beta-silicon nitride, starting from the P63 structure by MACE-MPA-0 (machine-learned potential) → ΔE relative to P31c -6.05 meV per atom
phenacite-type germanium nitride, starting from the P63 structure by WC (remark: doubtful: it includes the strain energy of another functional's geometry) → ΔE relative to P31c 1.65 meV per atom
spinel Sn3N4 (Fd-3m) by WC (remark: doubtful: it includes the strain energy of another functional's geometry) → ΔE relative to P31c -207.6 meV per atom